1. bare W(100), one impact of a neutral 25 eV He atom, incident along the normal, on a line that passes 0.55 Å from W at the top and 1.49 Å from W 1.5 Å below the top, slab at 0 K: PBEsol molecular dynamics (remark: not checked against measurements; the slab relaxed to another structure in this functional; one trajectory, not a mean) He projectile depth at deepest penetration (from the topmost host atom, positive downward) 0.52 angstrom, max. target-atom recoil energy 1.42 eV